With r2SCAN+rVV10, we obtain for YCuIn2 (I4/mmm, no. 139) a magnetic moment of 0.00 μB per atom.
With r2SCAN+rVV10, we obtain for zinc-blende BePo a magnetic moment of 0.00 μB per atom.